* AlH2(CH3) adsorbed on Al/Cu-terminated θ-CuAl2(101): rev-vdW-DF2 adsorption-induced change in zero-point energy 0.07 eV, sum of net atomic Bader charges over the adsorbate -0.35 e, work function change upon adsorption at one adsorbate per 1.41 nm² -0.09 eV, highest-frequency harmonic mode of the adsorbate 3018 cm⁻¹
* Al(CH3CH(CH2)CH3)2F adsorbed on Al-terminated NiAl(100): rev-vdW-DF2 (remark: some starts fell apart, so it may be short-lived) adsorption-induced change in zero-point energy -0.08 eV, sum of net atomic Bader charges over the adsorbate -0.59 e, work function change upon adsorption at one adsorbate per 1.49 nm² -0.26 eV, highest-frequency harmonic mode of the adsorbate 2993 cm⁻¹
* AlH2(N(CH3)2) adsorbed on Al/Cu-terminated η2-CuAl(001) (axes b < c < a): rev-vdW-DF2 adsorption-induced change in zero-point energy 0.07 eV, sum of net atomic Bader charges over the adsorbate -0.53 e, work function change upon adsorption at one adsorbate per 1.23 nm² -0.17 eV, highest-frequency harmonic mode of the adsorbate 3011 cm⁻¹
* AlF3 adsorbed on Al-terminated Ni2Al3(10-11): rev-vdW-DF2 adsorption-induced change in zero-point energy 0.01 eV, sum of net atomic Bader charges over the adsorbate -1.42 e, work function change upon adsorption at one adsorbate per 1.21 nm² 0.79 eV, highest-frequency harmonic mode of the adsorbate 810 cm⁻¹
* Rh(100) with adsorbed cyclo-CH2CHCHCH2CHCHCHCH: rev-vdW-DF2 adsorption-induced change in zero-point energy -0.04 eV, sum of net atomic Bader charges over the adsorbate -0.24 e, work function change upon adsorption at one adsorbate per 1.16 nm² -0.98 eV, highest-frequency harmonic mode of the adsorbate 3003 cm⁻¹
* CH3F(ads) on Ti5Si3(0001) with Si/Ti termination: rev-vdW-DF2 (remark: the program warned about an electronic state) adsorption-induced change in zero-point energy 0.04 eV, sum of net atomic Bader charges over the adsorbate -0.04 e, work function change upon adsorption at one adsorbate per 1.44 nm² -0.54 eV, highest-frequency harmonic mode of the adsorbate 3083 cm⁻¹
* Ru(C6H6)(chd) adsorbed on Al/Ru-terminated RuAl(110), chd: 1,3-cyclohexadiene: rev-vdW-DF2 adsorption-induced change in zero-point energy -0.05 eV, sum of net atomic Bader charges over the adsorbate -0.20 e, work function change upon adsorption at one adsorbate per 1.77 nm² -0.58 eV, highest-frequency harmonic mode of the adsorbate 3095 cm⁻¹